Calculated properties

Task: estimate the HSE06 on r2SCAN geometries result for an O atom (bonded to 2 In, 1 Ga and 1 Zn; 2.01 Å from the defect) at interstitial H (charge +1; as a hydroxyl; nearest metals Zn at 2.2 Å, In at 2.5 Å, In at 2.6 Å, Ga at 2.6 Å and In at 2.7 Å) in amorphous InGaZnO4 (remark: such values missed their lab check; a learned potential made the glass).
Answer: oxygen-17 quadrupolar coupling C_Q 4.57 MHz